DFT results

- ordered In0.6Ga0.2Sc0.2N (R3m, rhombohedral): PET-OMat-S (machine-learned potential) G_Hill 55.31 GPa, E_Hill 145.1 GPa, elastic constant C11 214.4 GPa, elastic constant C12 89.19 GPa, elastic constant C13 74.77 GPa, elastic constant C33 247.3 GPa
- Ir4SiGe (P-6m2): rVV10 electronic density of states near the Fermi level (within about 0.2 eV) 0.487 states/eV per atom
- Au2Cu2In3Sn (Pmm2), -2% biaxial strain in the (010) plane: PBE (remark: doubtful) electronic density of states near the Fermi level (within about 0.2 eV) 0.344 states/eV per atom, total energy per atom referenced to zero strain 0.983 meV atom⁻¹
- TiWCo3Al3 (R-3m, rhombohedral): LDA magnetization M 0.1 μB per atom
- Ga2ScN3 (P6_3mc, hexagonal), +2.4% uniaxial strain along [11-20]: PBE unit-cell edge length a 3.319 Å, lattice constant c 15.91 Å, density 4.880 g/cm3, average distance from each atom to its closest neighbor 1.993 Å, smallest first-neighbour distance of gallium 1.966 Å, longest center-to-vertex distance in the Ga coordination polyhedron 2.029 Å
- Sn2GeSiO8 (Cmm2), +2% biaxial strain in the (001) plane: HSE06@PBE calculated VBM–CBM gap 2.8 eV
- MgZnO2 (C2/m), +3% uniaxial strain along [010]: rigid-ion Morse (force field) total energy per atom referenced to zero strain 6.565 meV atom⁻¹, uniaxial stress (+ tensile, − compressive) 7.387 GPa
- CdHfSi2O7 (C2), -2.4% biaxial strain in the (100) plane: PBEsol longest center-to-vertex distance in the Cd coordination polyhedron 2.250 Å, strain component in the direction normal to (100) 2.385 %